Calculated properties

When a (100) slab of ordered Ga0.2Al0.8N (I-4) (7.0-Å-thick slab) is calculated with TASK, the VBM depth below vacuum is 5.70 eV. When a (110) slab of ZnV2O6 (Amm2) (7.4-Å-thick slab) is calculated with DFT-r2SCAN, the VBM depth below vacuum is 7.98 eV. When a 2D form of Nb3TeI7 (P3m1) (2-layer) is calculated with rev-vdW-DF2 (remark: doubtful), the VBM depth below vacuum is 4.32 eV. When the (010) surface of Cd4ZnS4Se (Imm2) (8.1 Å film) is calculated with vdW-DF-C09, the VBM depth below vacuum is 5.75 eV. We ran HSE12 on a (010) slab of Fr2Na3Br5 (C2/m) (9.3-Å-thick slab) and found that its VBM depth below vacuum is 6.89 eV. We ran DFT-HSE06 on a (110) slab of Sr2Mn2SnO8 (C2/m) (10.4-Å-thick slab) and found that its VBM depth below vacuum is 5.88 eV. When a (100) slab of ordered In0.6Al0.4P (C2) (9.0-Å-thick slab) is calculated with MS0, the VBM depth below vacuum is 4.82 eV. When a (100) slab of SrTiN2 (P4/nmm) (9.6-Å-thick slab) is calculated with vdW-DF3-opt2, the VBM depth below vacuum is 3.71 eV.